DFT results

With LDA, we obtain for a (001)-oriented SrTiO3/LaAlO3 perovskite superlattice (alternating 1 and 1 cation planes, zero stress) (remark: not checked against measurements) an energy of formation from the perovskites, 0.5 SrTiO3 + 0.5 LaAlO3 of 21.5 meV per formula unit.